r2SCAN+rVV10 with HSE06 band edges run on MgI2(01-11) grown on OsSb2(010) finished: valence band offset E_v(MgI2) − E_v(OsSb2) = -1.21 eV, conduction band offset E_c(MgI2) − E_c(OsSb2) = 2.04 eV